DFT results

L12-ordered Au3Cu, Bi-for-Au substitution (Bi_Au), 1/24 substitution
functional: GGA-PBEsol
ΔE_sub: 0.9 eV

Y2BiO2 (I4/mmm), N substituting for O, 1 in 10
functional: SevenNet-l3i5 (machine-learned potential)
ΔE_sub: 3.9 eV

Sr3FeN3 (P63/m), Y substituting for Sr, 1 in 12
functional: r2SCAN meta-GGA
ΔE_sub: -1.0 eV

tetragonal double perovskite AgAuCl6Cs2, F-for-Cl substitution (F_Cl) (next to 1 Ag), 1/24 substitution
functional: GGA-PBEsol
ΔE_sub: -0.9 eV

Ca2MnO6Sb (P21/m), Cd-for-Mn substitution (Cd_Mn), 1/4 substitution
functional: HSE06 hybrid DFT
remark: not the ground state; doubtful: the cell isn't fully relaxed
ΔE_sub: 3.8 eV

Ta6VRu (I4/mmm), Sn substituting for V, 1 in 4
functional: HSE06 hybrid DFT
ΔE_sub: 1.0 eV

Ca5CdCu2 (Fmmm), Sr-for-Ca substitution (Sr_Ca) (9-fold site), 1/20 substitution
functional: GGA-PBEsol
ΔE_sub: 0.2 eV

bcc Ta, substitutional Na (Na_Ta), 1/32 substitution
functional: r2SCAN meta-GGA
ΔE_sub: 3.6 eV

Mg3RhPd2Ga3 (P-62m), Sn substituting for Mg, 1 in 9
functional: AM05
remark: doubtful: it includes the strain energy of another functional's geometry
ΔE_sub: 0.2 eV

Ge2SeTe (R3m), Bi-for-Te substitution (Bi_Te), 1/7 substitution
functional: HSE06 hybrid DFT
remark: doubtful: it includes the strain energy of another functional's geometry
ΔE_sub: 1.2 eV

HfSi2 (C2/c), Gd-for-Hf substitution (Gd_Hf), 1/10 substitution
functional: mBEEF
remark: doubtful: it includes the strain energy of another functional's geometry
ΔE_sub: 0.5 eV

Si2Y (P6/mmm), Al-for-Si substitution (Al_Si), 1/24 substitution
functional: r2SCAN meta-GGA
ΔE_sub: -0.2 eV

wurtz-stannite Cu2MgS4Si, Cr-for-Si substitution (Cr_Si), 1/4 substitution
functional: MACE-MPA-0 (machine-learned potential)
ΔE_sub: 0.8 eV

BiHfSbZr (P-3m1), Sn-for-Sb substitution (Sn_Sb) (next to 6 Zr), 1/8 substitution
functional: BEEF-vdW
ΔE_sub: 0.5 eV

AgZr2 (I4/mmm), Pb-for-Ag substitution (Pb_Ag), 1/9 substitution
functional: optB88-vdW
remark: doubtful: it includes the strain energy of another functional's geometry
ΔE_sub: 0.3 eV

BCoLaN (P4/nmm), C-for-B substitution (C_B), 1/8 substitution
functional: vdW-DF-C09
remark: doubtful: it includes the strain energy of another functional's geometry
ΔE_sub: 1.0 eV